First-principles data

Within scalar-relativistic LDA, an isolated neutral Si–Rh atom pair (pair energy minus the sum of the isolated-atom energies, lowest state found) (remark: not checked against measurements) is found to have a two-body interaction energy at 1.8 Å separation of -5.126 eV and a two-body interaction energy at 2 Å separation of -5.956 eV.